DFT results

With DFT (r2SCAN), we obtain for SbAlO2S (P4mm) an orientationally averaged effective hole mass (harmonic average) of 0.475 m0. Calculations on K2Li2HfSe4 (C2/m) with SOGGA (remark: doubtful) yield an orientationally averaged effective hole mass (harmonic average) of 0.486 m0. With r²SCAN+rVV10, we obtain for Si2STe2Se (Cm) an orientationally averaged effective hole mass (harmonic average) of 1.144 m0 and an alloy formation enthalpy from the Cm parent compounds Si2SSe3 and Si2STe3 of 6.560 meV/atom. Calculations on Hg2AlGa3Se4 (Cm) with mTASK yield an orientationally averaged effective hole mass (harmonic average) of 0.531 m0. Calculations on CsRbGa2O4 (I-4) with DFT-PBEsol yield an orientationally averaged effective hole mass (harmonic average) of 2.179 m0, a Hill-averaged shear modulus GH of 26.87 GPa, a Young's modulus E in the Hill approximation of 71.39 GPa, an elastic stiffness coefficient c11 of 137.0 GPa, an elastic stiffness coefficient c12 of 40.18 GPa and an elastic stiffness coefficient c13 of 56.05 GPa. With optPBE-vdW, we obtain for HgAl2SeTe3 (P1) an orientationally averaged effective hole mass (harmonic average) of 0.291 m0. With WC, we obtain for CsGaC2S6 (R-3) an orientationally averaged effective hole mass (harmonic average) of 1.216 m0. Calculations on YAlOSe2 (P4/nmm) with TASK yield an orientationally averaged effective hole mass (harmonic average) of 0.546 m0. With TM, we obtain for YHfTaO6 (P4_2nm) an orientationally averaged effective hole mass (harmonic average) of 2.301 m0. With DFT-PBEsol, we obtain for MnReGa2Si2 (Imma) (remark: doubtful: the gap is so narrow that the bands may be inverted) an orientationally averaged effective hole mass (harmonic average) of 1.023 m0. With MN15-L, we obtain for silver tetraiodozincate (I-4) an orientationally averaged effective hole mass (harmonic average) of 0.567 m0. Calculations on Na2Ga2S3Se (C2) with r²SCAN+rVV10 yield an orientationally averaged effective hole mass (harmonic average) of 0.652 m0. Calculations on Sr2ThS4 (Cmmm) with DFT (r2SCAN) (remark: doubtful) yield an orientationally averaged effective hole mass (harmonic average) of 1.556 m0. Calculations on SrAg2Te2 (P-3m1) with DFT-PBEsol yield an orientationally averaged effective hole mass (harmonic average) of 0.180 m0. With GAM, we obtain for Ba3Bi4O9 (R32) an orientationally averaged effective hole mass (harmonic average) of 0.910 m0. Calculations on Ga4P2AsSb (P-42m) with DFT (r2SCAN) yield an orientationally averaged effective hole mass (harmonic average) of 0.139 m0, a Hill-averaged shear modulus GH of 47.05 GPa, a Young's modulus E in the Hill approximation of 116.3 GPa, an elastic stiffness coefficient c11 of 118.5 GPa and an elastic stiffness coefficient c12 of 50.82 GPa. With DFT (LDA), we obtain for KRbLaYTeS3 (Pm) an orientationally averaged effective hole mass (harmonic average) of 0.441 m0 and an alloy formation enthalpy from the P2/m parent compounds KRbLaYTe4 and KRbLaYS4 of 15.57 meV/atom. With optB88-vdW, we obtain for CsLiGeF6 (P312) (remark: doubtful) an orientationally averaged effective hole mass (harmonic average) of 3.294 m0. Calculations on AlInSSe2 (Cc) with r²SCAN+D3(BJ) (remark: doubtful) yield an orientationally averaged effective hole mass (harmonic average) of 0.766 m0. With rVV10, we obtain for VPb2Cl6 (C2/m) an orientationally averaged effective hole mass (harmonic average) of 2.200 m0, a Hill-averaged shear modulus GH of 12.74 GPa, a Young's modulus E in the Hill approximation of 33.31 GPa, a largest single-site spin moment (m_max) of 2.536 Bohr magnetons and a ν_VRH of 0.307. Calculations on CdMg3O4 (R-3m) with hybrid DFT (HSE06) (remark: doubtful) yield an orientationally averaged effective hole mass (harmonic average) of 0.959 m0. With vdW-DF2, we obtain for InGaSSe (Pmn2_1) (remark: doubtful: it relaxed to a cell whose proportions differ from the given one's by over 8%) an orientationally averaged effective hole mass (harmonic average) of 0.521 m0. With DFT-PBEsol, we obtain for Na2PbHgCl6 (R3) an orientationally averaged effective hole mass (harmonic average) of 1.232 m0, a Hill-averaged shear modulus GH of 7.47 GPa, a Young's modulus E in the Hill approximation of 20.49 GPa, an elastic stiffness coefficient c11 of 37.02 GPa, an elastic stiffness coefficient c12 of 22.48 GPa and an elastic stiffness coefficient c13 of 21.63 GPa. With DFT-PBEsol, we obtain for Ca3SeTe2 (Immm) an orientationally averaged effective hole mass (harmonic average) of 0.328 m0, a Hill-averaged shear modulus GH of 27.99 GPa, a Young's modulus E in the Hill approximation of 69.18 GPa, a ν_VRH of 0.236 and a polycrystalline longitudinal elastic wave velocity vl of 4.334 km s⁻¹.